{"formula": "Ti3Nb3GeSi2", "case": "(10-10) film, about 12 Å thick (on the ordered crystal's own axes), with Pb for the outermost Si", "xc": "hybrid DFT (HSE06)", "calculated band gap [eV]": 0.00}
{"formula": "YGa3Al2", "sg": "P-3m1", "case": "(10-10) facet, 3.9 Å thick layer", "xc": "MS0", "calculated band gap [eV]": 0.00}
{"formula": "PbCdSTe", "sg": "R3m", "xc": "AM05", "calculated band gap [eV]": 0.25}
{"formula": "titanium dichloride (TiCl2)", "sg": "R3m", "case": "2D form, 1 ML", "xc": "r²SCAN+rVV10", "calculated band gap [eV]": 1.04}